DFT results

BEEF-vdW run on cubic Cu2GaMn in #225, (110) surface, 8.3 Å thick film finished: magnetization M = 0.96 μ_B/atom
GGA-PBEsol run on Hf3Mn2Fe in P4/mmm, (101) surface, 11.8 Å film finished: magnetization M = 0.39 μ_B/atom